First-principles data

Compound; System; Functional; Remark; Result
Cl/Ru(0001) at a coverage of 11.9 atoms/nm²; recoil ejection of Cl from the surface, outward normal impulse on an outermost chlorine atom bound to 1 surface ruthenium atom, recoil energy 2.976 eV, one trajectory in a 0.76 nm² simulation cell at 0 K; r²SCAN molecular dynamics; -; "backward pull on the Cl atom 14.65 fs into the trajectory 1.51 eV/Å; backward pull on the Cl atom 28.03 fs into the trajectory 1.27 eV/Å; backward pull on the Cl atom 47.21 fs into the trajectory 0.96 eV/Å; backward pull on the Cl atom 71.15 fs into the trajectory 0.52 eV/Å; backward pull on the Cl atom 97.94 fs into the trajectory 0.30 eV/Å"
tricarbonyl(2,3-dimethylbutadiene)ruthenium adsorbed on TiN(111), with a full layer of O in the places of the next N; molecular adsorbate, areal density 1.08 nm⁻²; vdW-DF2; "not checked against measurements; an idealized termination"; E_ads (negative for stable adsorption) -0.60 eV